Calculations on As₃Ge₃K (Pnma, no. 62) with DD-r2SCANH with spin-orbit coupling yield a lowest direct band-to-band transition energy minus band gap in DD-r2SCANH of 0.13 eV.